amorphous InGaZnO4 of low density (4.75 g/cm³), Zn atom (bonded to 4 O; 3.37 Å from the defect) at interstitial H (charge -1; as H on metal; nearest metals Ga at 1.6 Å, Zn at 2.4 Å, Ga at 3.3 Å, Zn at 3.4 Å and Zn at 3.5 Å)
functional: LAK on r2SCAN geometries
remark: such values missed their lab check; a learned potential made the glass; usually not the lowest form at this charge
quadrupole coupling C_Q of ⁶⁷Zn: -24.7 MHz